* cesium potassium antimonide in Fm-3m: r2SCAN+rVV10 volume per atom 39.0 Å³/atom
* monoclinic LaTaO4 in P21/c: HSE06 hybrid DFT calculated bandgap energy 5.06 eV
* In2Bi in P6_3/mmc, (0001) facet: RPBE workfunction 3.80 eV
* AuZn4 in I4/m, (123) facet: r2SCAN meta-GGA E_surf 0.83 J/m^2